Calculated properties

Calculations on the reaction TaCl5 → TaCl4* + Cl* at a full inhibitor layer of aniline (bound by aniline → C6H6N* + ½ H2; 2.0 per nm²) on bare W(110) (1.48 nm² cell) with r2SCAN+rVV10 (remark: the inhibitors move aside, over an unknown barrier) yield a r‡(Ta–Cl) for the reacting atoms of 3.40 Å, a r‡(Ta–W) for the reacting atoms of 4.47 Å and a r‡(Cl–W) for the reacting atoms of 2.93 Å.